First-principles data

Task: estimate the ωB97X-D3(BJ) result for gaseous AuMe(PH3)⁺ (doublet, cation of: methyl(phosphine)gold).
Answer: stockholder (Hirshfeld) charge on Au 0.38 e, charge on the methyl ligand from Hirshfeld population analysis 0.20 e, Hirshfeld charge on PH3 0.42 e, Hirshfeld atomic spin population of gold 0.31, Hirshfeld spin on the Me ligand 0.65 and Hirshfeld spin population (Nα − Nβ) of the phosphine moiety 0.05

Q: What does ωB97X-D3(BJ) give for gaseous AuMe⁻ (doublet, anion of: methylgold)?
A: The stockholder (Hirshfeld) charge on Au is -0.59 e, the charge on the methyl ligand from Hirshfeld population analysis is -0.41 e, the Hirshfeld atomic spin population of gold is 0.80 and the Hirshfeld spin on the Me ligand is 0.20.

Q: What does ωB97X-D3(BJ) give for gaseous AuCl(PMe3)⁺ (doublet, cation of: chloro(trimethylphosphine)gold)?
A: The stockholder (Hirshfeld) charge on Au is 0.40 e, the stockholder (Hirshfeld) charge on Cl is -0.08 e, the Hirshfeld charge on the trimethylphosphine ligand is 0.68 e, the Hirshfeld atomic spin population of gold is 0.40, the Hirshfeld atomic spin population of chlorine is 0.43 and the Hirshfeld-integrated spin density ρs on the PMe3 group is 0.18.

Q: What does ωB97X-D3(BJ) give for gaseous AuI⁻ (doublet, anion of: gold monoiodide)?
A: The stockholder (Hirshfeld) charge on Au is -0.43 e, the stockholder (Hirshfeld) charge on I is -0.57 e, the Hirshfeld atomic spin population of gold is 0.81 and the Hirshfeld atomic spin population of iodine is 0.20.

Task: estimate the ωB97X-D3(BJ) result for gaseous AuF2 (name: gold difluoride).
Answer: stockholder (Hirshfeld) charge on Au 0.60 e, partial charge per F atom (Hirshfeld) -0.30 e, Hirshfeld atomic spin population of gold 0.69 and Hirshfeld ρs per F atom 0.15

Q: What does ωB97X-D3(BJ) give for gaseous Au(C2H4)⁻ (singlet, in loosely held pieces, anion of: (ethylene)gold)?
A: The stockholder (Hirshfeld) charge on Au is -0.85 e.

Q: What does ωB97X-D3(BJ) give for gaseous AuH⁻ (doublet, anion of: gold monohydride)?
A: The stockholder (Hirshfeld) charge on Au is -0.76 e, the stockholder (Hirshfeld) charge on H is -0.24 e, the Hirshfeld atomic spin population of gold is 0.83 and the Hirshfeld atomic spin population of hydrogen is 0.17.

Task: estimate the ωB97X-D3(BJ) result for gaseous Au(PF3)⁺ (singlet, cation of: (trifluorophosphine)gold).
Answer: stockholder (Hirshfeld) charge on Au 0.56 e and PF3 ligand charge (Hirshfeld) 0.44 e

Task: estimate the ωB97X-D3(BJ) result for gaseous AuMe(PH3) (name: methyl(phosphine)gold).
Answer: stockholder (Hirshfeld) charge on Au 0.10 e, charge on the methyl ligand from Hirshfeld population analysis -0.28 e and Hirshfeld charge on PH3 0.18 e

Task: estimate the ωB97X-D3(BJ) result for gaseous AuI2⁺ (triplet, cation of: gold diiodide) (remark: a ground state's spin is unsure).
Answer: stockholder (Hirshfeld) charge on Au 0.26 e, partial charge per I atom (Hirshfeld) 0.37 e, Hirshfeld atomic spin population of gold 0.18 and Hirshfeld ρs per I atom 0.91

Task: estimate the ωB97X-D3(BJ) result for gaseous AuCl(CNMe)⁺ (doublet, cation of: chloro(methyl isocyanide)gold).
Answer: stockholder (Hirshfeld) charge on Au 0.42 e, stockholder (Hirshfeld) charge on Cl 0.20 e, Hirshfeld charge on the methyl isocyanide ligand 0.38 e, Hirshfeld atomic spin population of gold 0.21, Hirshfeld atomic spin population of chlorine 0.77 and Hirshfeld spin population on the methyl isocyanide ligand 0.02

Q: What does ωB97X-D3(BJ) give for gaseous AuCl(PH3)⁻ (doublet, anion of: chloro(phosphine)gold) (remark: the ion may have a lower form)?
A: The stockholder (Hirshfeld) charge on Au is -0.08 e, the stockholder (Hirshfeld) charge on Cl is -0.55 e, the Hirshfeld charge on PH3 is -0.37 e, the Hirshfeld atomic spin population of gold is 0.27, the Hirshfeld atomic spin population of chlorine is 0.07 and the Hirshfeld spin population (Nα − Nβ) of the phosphine moiety is 0.66.

Task: estimate the ωB97X-D3(BJ) result for gaseous Au(N2) (name: (dinitrogen)gold).
Answer: stockholder (Hirshfeld) charge on Au 0.00 e, Hirshfeld charge on the dinitrogen ligand 0.00 e, Hirshfeld atomic spin population of gold 0.97 and Hirshfeld spin population on the dinitrogen ligand 0.03